Simulation summary

According to r2SCAN+rVV10 shifted to the HSE06 gap, FrPbAs (#160) has a RI (long-wavelength limit) of 3.36, an electronic part of the relative permittivity (εel) of 11.3, a 589 nm refractive index of 3.70, an optical birefringence (λ → ∞) of 0.335, a birefringence at 589 nm of 0.797 and a threshold energy for direct absorption of 1 per micrometer of 0.93 eV.
According to r2SCAN shifted to the HSE06 gap+SOC, CaTeF6 (Fm-3m) has a RI (long-wavelength limit) of 1.51, an electronic part of the relative permittivity (εel) of 2.28, a 589 nm refractive index of 1.53, an Abbe no. of 29, a threshold energy for direct absorption of 1 per micrometer of 5.40 eV and a computed onset–gap separation (E_onset − E_gap) of 0.00 eV.
At the r2SCAN shifted to the HSE06 gap level, Pr2Mn3Sb4S12 (#2) shows a RI (long-wavelength limit) of 3.00, an electronic part of the relative permittivity (εel) of 9.00, a 589 nm refractive index of 3.48, an optical birefringence (λ → ∞) of 0.270, a birefringence at 589 nm of 0.434 and a threshold energy for direct absorption of 1 per micrometer of 2.15 eV.
According to r2SCAN+U shifted to the HSE06 gap, CaGa2VO6 (#15) has a RI (long-wavelength limit) of 1.83, an electronic part of the relative permittivity (εel) of 3.37, a 589 nm refractive index of 1.87, an optical birefringence (λ → ∞) of 0.098, a birefringence at 589 nm of 0.104 and an Abbe no. of 35.